Cd₄SnTe₅ (R3m, No. 160) by PBEsol+D3(BJ) -> volume 34.9 Å^3/atom
ZrHfAg (P4/nmm) by DFT (PBEsol) -> electron-phonon resistivity at 300 K 41.2 μΩ·cm
P₄ReTaW₂ (P6̄m2, No. 187) by PBEsol+SOC -> DOS near EF (about ±0.2 eV) 0.468 states/eV per atom
Al₂GaTi (I4/mmm, No. 139) by PET-OMat-S (machine-learned potential) -> bulk modulus 98 GPa